LDA predicts that Rb3KBr2Cl2F4 (space group Amm2, orthorhombic) (remark: doubtful: it includes the strain energy of another functional's geometry) has a formation energy of -2.06 eV per atom.
r²SCAN+rVV10 gives Pt<sub>5</sub>Au (space group P4/mmm, No. 123) a formation energy of 0.03 eV per atom.